First-principles data

compound	space group	case	functional	result
Pt₅NiGe₃	#38	under 3 GPa	DFT-PBEsol	theoretical band gap 0.00 eV
Y₂CuO₄	#139	-	DFT-r2SCAN	density of states within about 0.2 eV of the Fermi energy 0.097 states/eV per atom; Hill shear modulus 67.71 GPa; modulus of elasticity (Hill average) 178.1 GPa; elastic constant C11 312.8 GPa; elastic constant C12 180.7 GPa; elastic constant C13 56.98 GPa